CaLaAlSn (#38), lattice parameters set to CaLaGaSn values; r²SCAN+SOC; density of electronic states g(E) within roughly 0.2 eV on either side of the Fermi level 0.487 states/eV per atom; average band velocity magnitude at EF 3.269 10⁵ m/s
La₂VNiO₆ (#148), +1% (0001) biaxial strain; DFT (r2SCAN) (remark: not the ground state); out-of-plane strain normal to (0001) -0.822 %